Simulation summary

- bare Cu(111), H2 adsorbed on a full inhibitor layer of HCOOH (bound by HCOOH → CHO2* + ½ H2; 6.7 per nm²), 1.48 nm² cell, gas at 10 Pa: transition-state theory on r2SCAN+rVV10 (remark: this method missed its lab check on layers' densities and losses) log10 of the fractional coverage of physisorbed or chemisorbed intact molecules in equilibrium with the gas at 250 °C, not counting reactions -8.1
- WF6/θ-TaN(0001) with a full monolayer of NH on the next-layer N positions, coverage 1.12 per nm², intact: r2SCAN+rVV10 (remark: the program warned about an electronic state; an idealized termination) distortion energy of the surface on adsorption 0.03 eV, adsorbate preparation energy 0.21 eV, adsorbate-surface interaction energy relative to the deformed fragments -1.24 eV, nonlocal correlation contribution to the adsorption energy (dispersion) -0.26 eV
- reaction Ru(tmm)(CO)3* + O* → Ru(CO)3* + CH2C(CH2)CH2O* on Ru(0001) precovered with 10.1 O per nm², 1.59 nm² cell, tmm: trimethylenemethane: rev-vdW-DF2 (remark: the barrier may be far too high, as the path may not begin at the reactant's lowest pose; the barrier may be too low, as DFT didn't follow the whole path; DFT didn't follow the whole path) ruthenium-carbon distance in the activated complex (bond being broken) 3.38 Å, dTS(C-O), forming bond 1.47 Å, abs(ν_imag) at the TS, rigid slab 56 cm⁻¹, Bader charge on the adsorbate in the transition state (net) -0.30 e, zero-point energy correction to the forward activation energy 0.01 eV
- F2/Si(100)-(2×1) with NH2 and H on opposite ends of each dimer and every NH2 on the same side of the row, coverage 0.85 per nm², reacted: split into 2 × F (on Si), 1 F-F bond opened: ωB97M-V//r2SCAN+rVV10 (remark: not checked against measurements) reactive adsorption energy from the gas (negative if exothermic) -8.43 eV
- surface reaction CH3N(CH)NH2_ads → CH3NCH_ads + NH2_ads over Co(0001): r2SCAN+rVV10//rev-vdW-DF2 (remark: the same calculation in rev-vdW-DF2 missed its lab check) activation barrier relative to the adsorbed reactant 0.62 eV
- a-Ga2O3, metal with the most spin at an O vacancy holding one H (charge 0; with one electron trapped on metals): DFT (r2SCAN) (remark: not checked against measurements; a learned potential made the glass; this method's Ga and In couplings were 30 to 70% too small in two measured radicals; the isotropic part lacks core polarization; such forms are almost never the stable ones; some sites may ionize in a larger cell) isotropic ⁶⁹Ga hyperfine coupling (mean over 23 sites where that is Ga) 2580 MHz, isotropic ⁶⁹Ga hyperfine coupling (lowest of 23 sites where that is Ga) 980 MHz, isotropic ⁶⁹Ga hyperfine coupling (highest of 23 sites where that is Ga) 4530 MHz, scatter (1σ) of the isotropic ⁶⁹Ga hyperfine coupling (over 23 sites where that is Ga) 1078 MHz, isotropic ⁶⁹Ga hyperfine coupling (mean over the 11 sites where it's bonded to 3 O) 2521 MHz, isotropic ⁶⁹Ga hyperfine coupling (mean over the 5 sites where it's bonded to 3 O and 1 H) 2821 MHz
- indium gallium zinc oxide (R3m), sodium incorporated on the indium sublattice, ordered model, charge -2, no free-carrier scattering, 1e20 defects/cm³: r2SCAN + T-matrix and Boltzmann transport (remark: this method missed its lab check on dopants that give free carriers; the defect's scattering is probably a little low; the change in the bonds probably reaches beyond the atoms calculated; the real, disordered material conducts heat much less well) average rate of phonon scattering by defects at 0.5 THz from bond-stiffness changes alone 0.033 ns⁻¹, average rate of phonon scattering by defects at 1 THz from bond-stiffness changes alone 0.47 ns⁻¹, average rate of phonon scattering by defects at 1.5 THz from bond-stiffness changes alone 2.3 ns⁻¹, average rate of phonon scattering by defects at 2 THz from bond-stiffness changes alone 50 ns⁻¹, average rate of phonon scattering by defects at 3 THz from bond-stiffness changes alone 67 ns⁻¹, average rate of phonon scattering by defects at 4 THz from bond-stiffness changes alone 79 ns⁻¹
- copper dialuminide (I4/mcm), dissolved Na, rich limits set by the pure elements or spontaneous vacancies, ignoring other compounds: RPBE on r2SCAN geometries (remark: the same calculation in r2SCAN missed its lab check; this route is in doubt) Cu-rich equilibrium activation enthalpy of diffusion via V_Al, with its most stable site as the zero of energy 1.45 eV, equilibrium activation energy Q for diffusion via Al vacancies in the Al-rich limit, measured from its lowest-energy site 1.68 eV
- slab model of the orthorhombic Pca21 ZrO2 (111) surface (free-standing, 5 cation layers), polar axis c, with 6 H2O taken up on each face per 46 Å² cell: LDA on r2SCAN+rVV10 geometries (remark: not checked against measurements; includes the effect of the field from its faces' net charge) surface excess energy per unit area relative to the parent crystal and gaseous H2O at 0 K, averaged over both sides -1.273 J/m², relative energy (references: bulk monoclinic P21/c and free H2O, 0 K) -323.5 meV per cation
- Ge–O bond cleavage in GeH2(GeH3)–OH (germanium cluster model) by HCl in aqueous solution, 3 further explicit waters, etchant at 1 mol/L, its parts already together, associative path: r2SCAN-D4/SMD//B3LYP-D4 (remark: this method missed its lab check) G(reactant complex) − G(separated reactants) at 25 °C 12.4 kJ mol⁻¹, relative Gibbs free energy of TS1 (Ge-Cl bond forming and 2 H transfers, 25 °C, separated reactants set to zero) 24.2 kJ mol⁻¹, ΔG(INT) vs. separated reactants (adduct, 25 °C) 2.6 kJ mol⁻¹, relative free energy of the product complex (PC) at 25 °C, with the sum of the isolated reactants set to zero 3.7 kJ mol⁻¹
- a 6-atom Al cluster on monolayer h-BN, lowest heaped or upright form: r2SCAN+rVV10 minimum intra-cluster Al-Al bond length 2.55 Å, minimum distance to surface N atoms 3.42 Å, total Bader charge of the cluster 0.07 e, Hirshfeld-partitioned net spin moment on the supported cluster 0.1 μ_B, cluster adhesion energy referenced to the unrelaxed gas-phase cluster in its supported shape (positive means bound) 0.51 eV
- N_i in the Mo(110)/a-SiO2/Mo(110) stack with 1.8 excess O per nm², in the electrode's outer plane at interface 1, 8.9×10¹³ per cm²: hybrid DFT (HSE06) (remark: one site in one model) net atomic charge of N from Bader analysis -1.44 e
- an isolated pair of neutral In and Lu atoms, lowest electronic state found, classical scattering by the repulsive part of the potential, by centre-of-mass energy: scalar-relativistic CCSD(T) (remark: not checked against measurements) elastic momentum-transfer cross section Qm at 100 eV 5.44 Å²
- ordered GeSe0.75S0.25 (P-1), copper at an interstitial site, an ordered alloy: DD-RSH-CAM + a hydrogenic model with r2SCAN's band mass (remark: a lower state may be missing; less sure for a partly filled d or f shell; this method missed its lab check) (0/+1) donor level above the valence band 1.40 eV, (0/+1) donor level below the conduction band 0.01 eV
- pristine Mo(110), MoCl5 adsorbed on a full inhibitor layer of 3-hexyne (bound by hexyne → C6H9* + ½ H2; 3.3 per nm²), 1.54 nm² cell: transition-state theory on r2SCAN+rVV10 (remark: not checked against measurements; each molecule is taken to wait as the bound ion; the adsorbed precursor is ionized, so this holds only at about one per cell; with estimated vibrations) Arrhenius activation energy for molecular desorption (400 °C) 1.52 eV, log10 of the pre-exponential factor for molecular desorption in s⁻¹ at 400 °C 16.8, decadic logarithm of the molecular desorption rate constant in s⁻¹ at 250 °C 2.2, decadic logarithm of the molecular desorption rate constant in s⁻¹ at 400 °C 5.5, decadic logarithm of the molecular desorption rate constant in s⁻¹ at 550 °C 7.5
- F/NH-terminated amorphous Si3N4 (4.3 F nm⁻², 4.3 NH nm⁻²), reaction F* + aniline → NHPh* + HF, 1.16 nm² cell: optB88-vdW//r2SCAN+rVV10 (remark: not checked against measurements; its edge-sharing tetrahedra may be unusually reactive; one patch of a glass that a learned potential made; the slab has a lower form) reaction energy from the separated reactants to the adsorbed products 0.39 eV, reaction energy from the separated reactants to the separated products 0.65 eV, byproduct desorption energy, E_des 0.26 eV
- a 3-atom Ru cluster on bare IrO2(110), lowest form found, unreacted with the surface: DFT (PBEsol) (remark: the same calculation in r2SCAN+rVV10 missed its lab check; the thin slab distorts) per-atom energy with the bulk metal as zero 1.98 eV, per-atom atomization energy of the supported cluster, to free atoms and the bare surface 5.79 eV
- atomic H adsorbed on Rh(111) precovered with 1.9 (Cp) per nm², 1.57 nm² cell: r2SCAN+rVV10//rev-vdW-DF2 (remark: the same calculation in rev-vdW-DF2 missed its lab check on clean surfaces; the slab's lower magnetic state isn't used; the clean surface's cell may differ in width) E_ads − E_ads(clean surface), positive if weaker 0.02 eV
- α-cristobalite SiO2 (101) with silanol number αOH = 4.9 nm⁻² (single silanols), C atom (in C3H7O2Si; bonded to H and 2 O) of the adsorbed product of the step O-SiMe2(NMe2)* + HCOOH → O-SiMe2(O2CH)* + HNMe2 (earlier: SiMe2(NMe2)2 binds at O-H and loses NMe2 as HNMe2), coverage 0.61 per nm²: r2SCAN on r2SCAN+rVV10 geometries (remark: the product may have lower forms; less sure, as electrons probably drifted into a level that the hole pulls down) atoms-in-molecules (AIM) charge on C with the core vacancy present and its charge counted 0.54 e, screening electrons gained by the adsorbate with the core hole (Bader count, which overstates charge transfer) 0.14
- MoPt2-type Ni2V, r2SCAN structure, axes a < b < c: PBEsol + Boltzmann transport with a constant mean free path (remark: the same calculation in r2SCAN missed its lab check; so anisotropic that a polycrystal's value can lie far from the mean) apparent carrier concentration from the magnitude of the mean Hall coefficient at 295 K 12.8 ×10²² cm⁻³, Hall mobility μH at 295 K per nanometer of mean free path 0.725 cm²/Vs
- bare (111)-oriented Cu2O surface, ordered monolayer of the phosphonic acid C11H25O3P (R-PO(OH)2 → RPO3H* + H*, R = undecyl, H* on a surface anion), 4.84 molecules per nm², 3 per cell: rev-vdW-DF2 (remark: this kind of calculation missed its lab check; a non-stoichiometric surface may be more stable; not every molecule is bonded to the surface; protons moved, so the layer isn't quite the equation's product; includes a rearrangement of the surface) film thickness from the topmost atom of the uncoated substrate to the topmost atom of the monolayer, ignoring hydrogen 15.2 Å
- RP-type layered perovskite Sr2ZrO4, (001) film at -2% biaxial strain, space group Pbca, the ideal Ruddlesden-Popper cell's axes a ≤ b, single domain at 0 K and fixed strain: DFT (PBEsol) (remark: not checked against measurements) smallest principal value of the zero-frequency dielectric tensor 15.1, middle principal value of the diagonalised static permittivity tensor 24.6, maximum principal static relative permittivity 34.9
- P21/c monoclinic phase of HfO2 with Be dopants at 6.25% of cation sites and charge-neutralizing O vacancies at 3.12% of sites, stress-free, one quasi-random Hf30Be2O62 cell: DFT (PBEsol) (remark: not checked against measurements) relative energy (polar Pca2_1 phase = 0) -64.3 meV per formula unit
- Ge(110) with adsorbed H covering the rest of the surface, band of the bend of GeH bonded to three Ge (4 modes per cell) at the reacting site after the step SiH4(g) → SiH3* + H* (at two bonded surface atoms (bare Ge and bare Ge)), 1.4 nm² cell: r2SCAN+rVV10 (remark: the product may have lower forms) lowest harmonic normal-mode frequency within the band 568 cm⁻¹, harmonic vibrational frequency of the band's highest mode 578 cm⁻¹
- bare W(110) surface, surface W atom (bonded to 10 W, and to Cl of the adsorbate; level with the adsorbate-free surface's top heavy atom; one of 5 alike) beside reacted Si2Cl6 (split into ClSi (on W), Cl2Si (on W) and 3 × Cl (on W)), coverage 0.88 per nm²: r2SCAN+rVV10 (remark: other products may be lower) min. W-W bond distance 2.69 Å, max. W-W bond distance 3.17 Å, tungsten–chlorine bond distance to the adsorbate 2.56 Å
- gaseous CHCl, name: chloromethylene: binary-encounter-Bethe (BEB) theory on Hartree-Fock orbitals with an ωB97M-V threshold (remark: a ground state's spin is unsure) maximum total electron-impact ionization cross section 5.49 Å²
- Cl_O defect in a-In-Ga-Zn-O with a cation ratio of In:Ga:Zn = 10:1:1, at an O site originally bonded to In at 2.15 Å, In at 2.15 Å, In at 2.21 Å, In at 2.21 Å: HSE06 (relaxed in HSE06) (remark: a learned potential made the glass; not checked against measurements; one site in one model) V_O filling energy per ½Cl2 (charge 0 vacant, +1 occupied, εF at the CBM, negative if energy is released) -1.02 eV, V_O filling energy per ½Cl2 (charge +2 vacant, +1 occupied, εF at the CBM, negative if energy is released) -1.38 eV
- the reaction N(CH3)3* → CH3N(CH2)CH3* + H* on Ir(111): rev-vdW-DF2 (remark: this method missed its lab check) activation barrier relative to the adsorbed reactant 0.77 eV, transition-state energy relative to the gas-phase reactant -0.65 eV
- freestanding (010)-oriented monoclinic HfO2 (P21/c) thin film with a thickness of 6 cation layers, with 4 H2O taken up on each face per 26 Å² cell: one-shot HSE06 on r2SCAN+rVV10 orbitals and geometries (remark: the same calculation in r2SCAN+rVV10 missed its lab check) E_surf (mean of both faces, relative to the crystal and free H2O at 0 K) -0.79 J/m², E_ads per H2O on the clean slab (negative if exothermic) -0.914 eV
- bare Al(111) surface, surface Al atom (bonded to 6 Al, and to F of the adsorbate; 0.4 Å above the adsorbate-free surface's top heavy atom; one of 2 alike) beside the adsorbed product of the step MoF6 → MoF5* + F*, coverage 0.91 per nm²: PBEsol ΔSCF on r2SCAN+rVV10 geometries (remark: its lab check passed, but had no case like this; the product may have lower forms) Al 2p3/2 XPS peak position on a Fermi-referenced binding-energy scale calibrated with one measured line 73.27 eV, Al 2p3/2 CLS relative to the substrate component 0.63 eV
- an extra O atom in amorphous TiN, in one cell, at the highest saddle of the easiest endless path, with nearby atoms Ti 1.90, Ti 1.95, Ti 1.97, Ti 2.13 Å away: DFT (r2SCAN) (remark: a learned potential made the glass; no mode is imaginary here, as the unstable one also moves the host) vibrational frequency ν_min of O (lowest of 3 modes, fixed host) 397 cm⁻¹, second-highest of the three vibrational frequencies of O in the frozen host 541 cm⁻¹, ν_max of the three O modes (host fixed) 709 cm⁻¹
- bare TiN(100), O atom (bonded to C, and to Ti of the surface) of intact adsorbed acetone, coverage 0.86 per nm²: PBEsol ΔSCF on r2SCAN+rVV10 geometries (remark: not checked against measurements) core-level O 1s binding-energy shift (relative to O bonded to C in gaseous acetone, after adding the adsorbate-free surface's work function) -4.42 eV